Calculated properties

r²SCAN+rVV10 predicts that interstitial Co in wurtzite CdSe (P63mc) has a minimum Co–Se interatomic distance in charge state +2 of 2.42 Å and a minimum Co–Se interatomic distance in charge state +1 of 2.42 Å.